Computed values

crystal	case	theory	mean length of the Sn atom's bonds to the host (in the top atomic layer) [Å]	mean length of the Sn atom's bonds to the host (in the third atomic layer (between the dimer rows)) [Å]	mean length of the Sn atom's bonds to the host (in the third atomic layer (under a dimer row)) [Å]	mean length of the Sn atom's bonds to the host (in the ninth atomic layer) [Å]
H/3C-SiC(001)-2×1	neutral Sn atom on Si's site, slab model with a 1.52 nm² lateral cell	r²SCAN+rVV10	2.79	2.09	2.11	2.09